DFT results

We ran optB88-vdW on Ba1 O4 S1 (space group No. 62) and found that its single-crystal elastic constant C33 is 112 GPa, its single-crystal elastic constant C44 is 7.0 GPa and its single-crystal elastic constant C66 is 26.2 GPa.